First-principles data

U₂SO₃Cl₄ (R3m) was studied in LDA+U (remark: doubtful: the cell and its end members may not have kept one structure), where its energy relative to the composition-weighted average of UO₂Cl₂ and US₂Cl₂ in their R3̄m forms equals 14.13 meV/atom.